Simulation summary

| Crystal | Symmetry | Theory | ΔH_mix relative to GeO2 (C2) and SiO2 (C2) [meV per atom] |
|---|---|---|---|
| SiGe3O8 | P1 | MACE-MPA-0 (machine-learned potential) | 5.787 |